First-principles data

Compound	Space group	experiment	Theory	Shear modulus G [GPa]	Tensile modulus [GPa]
orthorhombic TaVSi	Pnma	-	DFT (r2SCAN)	130	326
tetragonal NbMoGa6	P4/mmm	-	DFT (PBEsol)	67	175
monoclinic HfTaONSe2	P21	-	r2SCAN+rVV10	67	177
trigonal Ag6NiGe2O6	P-31m	-	DFT (r2SCAN)	50	134
orthorhombic CaTaSi4C2N5	Cmc21	-	DFT (r2SCAN)	139	343
monoclinic AcVO4	P21/c	-	r2SCAN+U	41	109
trigonal Mg2TiH6	P-3m1	-	DFT (r2SCAN)	29	66
orthorhombic scandium oxybromide	Pnma	-	r2SCAN+rVV10	23.7	60.6
orthorhombic CsTlP2S6	Imm2	-	DFT (r2SCAN)	5	14
monoclinic Cs3Ag2GaS4	P21/c	-	r2SCAN+rVV10	7	18
hexagonal Li3Zn2Sn4	P63/mmc	-	DFT (r2SCAN)	30	74
cubic InAl3As4	P-43m	-	r2SCAN+rVV10	40	101
Pt2Te	P63/mmc	-	DFT (r2SCAN)	48	132
Ba2CdTaO6	Fm-3m	-	DFT (r2SCAN)	58	151
hexagonal TiWSi4	P6422	-	DFT (r2SCAN)	156	368
orthorhombic La2SiP2O2	Ibam	-	DFT (r2SCAN)	33	84
cubic In3S4	Fd-3m	-	DFT (r2SCAN)	11	32
monoclinic TiNb3	P2/m	Ti0.25Nb0.75 (alloy, Im-3m): Young's modulus 104 GPa (298 K, dynamic impact)	DFT (r2SCAN)	34	96
orthorhombic K2CuO2	Immm	-	r2SCAN+U	28	72
hexagonal YBeSi	P63/mmc	-	DFT (PBEsol)	88	204
tetragonal Al2PS	P4/mmm	-	DFT (r2SCAN)	60	151
rhombohedral Ta3N2	R-3c	-	DFT (r2SCAN)	138	362
BaPdSi3	I4mm	-	DFT (r2SCAN)	47	118
trigonal MgCd2P2	P-3m1	-	r2SCAN+rVV10	26	68